Calculated properties

1. platinum aluminum silicide (Pt5AlSi) (P4/mmm), cadmium atom occupying an aluminum lattice site (Cd_Al), 1 in 4: HSE06 (remark: doubtful) substitutional energy 2.2 eV